{"formula": "Y-doped InAs (F-43m, 6.25% of In sites substituted, 1.1×10²¹ cm⁻³)", "case": "periodic array of neutral dopants, at the undoped r2SCAN+rVV10 lattice, no spin-orbit coupling", "xc": "HSE06 on r2SCAN geometries", "remark": "not checked against measurements", "centroid of the Y d resonance in the conduction band with respect to the VBM [eV]": 2.90, "minimum energy E_min of the Y d-derived band in the CB (vs. VBM) [eV]": 2.90, "energy above the valence band edge of the top of the Y d level in the conduction band [eV]": 2.90, "Y d-level filling in the conduction band [%]": 0.0, "projection of the conduction-band Y d level onto the Y atom [%]": 54}